compound	symmetry	method	real permittivity ε′ at 633 nm	imaginary part of the relative permittivity at 633 nm
TiCuGaGe	P4/nmm	r²SCAN	5.4	19